First-principles data

transition-state theory on r2SCAN+rVV10 with PBEsol's prefactor gives a lone B ad-atom on Rh(110) (remark: this method missed its lab check on barriers; the slab's magnetism may be an artefact) a rate per path of hopping in the easiest direction (25 °C) of 360000 s⁻¹, a rate per path of hopping in the easiest direction (100 °C) of 1.1e+07 s⁻¹, a rate per path of hopping in the easiest direction (250 °C) of 6e+08 s⁻¹ and a rate per path of hopping in the easiest direction (400 °C) of 5.5e+09 s⁻¹.